Within HSE06+D3, Bi₄SeSTe₄ [Pm] is found to have a theoretical density of 7.445 g cm⁻³, a ⟨dNN⟩ of 2.920 Å, a cell length a of 7.392 Å, a b-axis lattice constant of 4.277 Å, a lattice parameter c of 10.52 Å and a β (conventional cell) of 102.1 °.

Within DFT-HSE06, Cs₂ScAlF₄Cl₄ [I4/mmm] is found to have a theoretical density of 3.404 g cm⁻³, a ⟨dNN⟩ of 2.304 Å, a cell length a of 5.534 Å, a lattice parameter c of 17.70 Å and an average nearest-neighbor distance at the 8-coordinate Cs site of 3.430 Å.